Calculated properties

With r²SCAN+rVV10, we obtain for trisilylamine adsorbed on hydroxylated α-Al2O3(0001), with 15.3 bridging OH per nm² (coverage 0.73 per nm², intact) a q_ads (Bader, net) of 0.03 e and a VL shift upon adsorption of 0.09 eV. Calculations on an O atom (bonded to 3 Ga; 3.53 Å from the defect) at interstitial H (charge -1; as a hydroxyl; nearest metals Zn at 2.4 Å, Ga at 2.5 Å, In at 2.6 Å, In at 2.7 Å and Zn at 3.0 Å) in amorphous InGaZnO4 generated with a cooling rate of 3 K/ps with r²SCAN (remark: such values missed their lab check; a learned potential made the glass; it may ionize in a larger cell; metals trap two of the electrons, and in HSE06 such forms are almost never as stable as charge +1; includes a lasting rearrangement of the glass) yield a ¹⁷O C_Q of 4.40 MHz and an electric-field-gradient (EFG) asymmetry η of 0.59. With r²SCAN with HSE06 band edges, we obtain for As replacing O (AsO) in wurtzite ZnO (at the chemical-potential limit giving the lowest formation energy, Δμ(As) = -0.22 eV, Δμ(O) = -3.06 eV (elemental references)) (remark: not checked against measurements) an energy of formation for net charge +2 with the electron chemical potential at the VBM of 0.50 eV, an energy of formation for net charge +1 with the electron chemical potential at the VBM of 1.29 eV, an energy of formation for net charge 0 with the electron chemical potential at the VBM of 2.70 eV, an energy of formation for net charge -1 with the electron chemical potential at the VBM of 4.70 eV and an energy of defect formation with the Fermi level at the gap centre of 2.56 eV. Calculations on a free-standing (100) film of 6 cation layers cut from body-centred tetragonal (P42/mnm) GaN (Miller indices referred to a 5.5 × 5.5 × 3.2 Å cell, 2×1 surface cell, 2 HF adsorbed per 35 Å² cell on each surface) with r²SCAN+rVV10 (remark: the same calculation in HSE06 missed its lab check; sensitive to the arrangement of H; the k-mesh can miss a band edge) yield an average bulk-referenced IP of the two surfaces of 8.09 eV.